Calculated properties

With BLYP, we obtain for the (1 0 0) surface of wurtzite-derived beta-copper gallium oxide (10.7 Å thick layer) an ionization potential of 4.9 eV.